Simulation summary

- Ru3PtGeSi3 [P4mm, tetragonal]: HSE density of states within about 0.2 eV of the Fermi level 0.263 states/eV per atom
- AuAg4, (10-11) film, about 10 Å thick ({733} on the underlying cubic axes), with Li for the outermost Ag: GGA-PBEsol density of states within about 0.2 eV of the Fermi level 0.255 states/eV per atom
- Nb3W2Mo [P4mm, tetragonal], (110) surface, 9.0 Å slab: HSE density of states within about 0.2 eV of the Fermi level 0.695 states/eV per atom
- TaTe5 [Cmcm], sheet, 1 layer: optB88-vdW density of states within about 0.2 eV of the Fermi level 0.427 states/eV per atom